Computed values

Within r2SCAN+rVV10 with HSE06 band edges, In(101) on KBr(001) (rock salt structure) is found to have an electron barrier of 2.31 eV.
monolayer InSe on a RhTe2 electrode was studied in r2SCAN+rVV10 with HSE06 band edges (remark: this method failed a lab check: a barrier's change between two contacts, against spectra), where its electron barrier equals 0.839 eV and its hole barrier equals 1.57 eV.
P63/mmc Zr(0001) on Pm-3m SrZrO3(100), fit 3 was studied in r2SCAN+rVV10 with HSE06 band edges (remark: this method failed a lab check: a barrier's change between two metals on one substrate), where its electron barrier equals 1.16 eV and its hole barrier equals 3.69 eV.
monolayer SnO on ZrSiS was studied in r2SCAN+rVV10 with HSE06 band edges (remark: this method failed a lab check: a barrier's change between two contacts, against spectra), where its electron barrier equals 2.53 eV and its hole barrier equals 1.46 eV.
Within r2SCAN+rVV10 with HSE06 band edges, an In(101) coating on LiYF4(101) (scheelite structure) is found to have an electron barrier of 3.59 eV.
Within r2SCAN+rVV10 with HSE06 band edges, Pt(001) on BaWO4(001) (scheelite structure) is found to have an electron barrier of 2.67 eV.
P6_3/mmc Ti(10-11) on an Imma MgB7(001) substrate was studied in r2SCAN+rVV10 with HSE06 band edges (remark: this method failed a lab check: a barrier's change between two metals on one substrate), where its electron barrier equals 0.632 eV and its hole barrier equals 1.52 eV.
Within r2SCAN+rVV10 with HSE06 band edges, monolayer MoSi2N4 on ZrC(100) (remark: this method failed a lab check: a barrier's change between two contacts, against spectra) is found to have an electron barrier of 0.154 eV and a hole barrier of 2.22 eV.
P6_3/mmc Mg(0001) on a P6_3/mmc GaS(0001) substrate was studied in r2SCAN+rVV10 with HSE06 band edges (remark: this method failed a lab check: a barrier's change between two metals on one substrate), where its electron barrier equals 0.282 eV and its hole barrier equals 2.00 eV.
Within r2SCAN+rVV10 with HSE06 band edges, Fm-3m CoSi2(110) on a Pm-3m SrTiO3(110) substrate (remark: this method failed a lab check: a barrier's change between two metals on one substrate) is found to have an electron barrier of 0.181 eV and a hole barrier of 3.15 eV.
Within r2SCAN+rVV10 with HSE06 band edges, Fm-3m Rh(111) on a Cmcm InBr(010) substrate, lattice match 2 (remark: this method failed a lab check: a barrier's change between two metals on one substrate) is found to have an electron barrier of 0.569 eV and a hole barrier of 0.737 eV.
Pnma Co2Si(001) on an I4/mmm Ba2PbO4(112) substrate was studied in r2SCAN+rVV10 with HSE06 band edges (remark: this method failed a lab check: a barrier's change between two metals on one substrate), where its electron barrier equals -0.157 eV and its hole barrier equals 2.57 eV.